RPBE//rev-vdW-DF2 run on elementary step CH3CHCHC* → CH2CHCHC* + H* on the Si-terminated (210) surface of HfSi (cell with b < c < a) finished: transition-state energy relative to the adsorbed reactant = 1.13 eV
r²SCAN-D4/SMD//B3LYP-D4 run on aqueous-phase HF2⁻ attack cleaving the Zr–N linkage of the Zr(OH)3-NHZr(OH)3 cluster representing an oxidized zirconium nitride surface, 3 additional explicit water molecules, 1 M etchant, pathway in which the metal first binds the incoming group (remark: this method missed its lab check; includes the metal's uptake of water; the metal may hold too few waters; forms with a further bridge, which can be much lower, were left out) finished: relative Gibbs energy of the post-reaction complex (25 °C, separated reactants as zero) = -271.6 kJ/mol